First-principles data

Task: estimate the PBE+D3(BJ) result for TaMoS$_2$Se$_2$ (P3m1) (+3% biaxial strain in the (0001) plane).
Answer: strain-induced change in total energy 23.82 meV per atom and mean in-plane normal stress in the tension-positive convention 6.468 GPa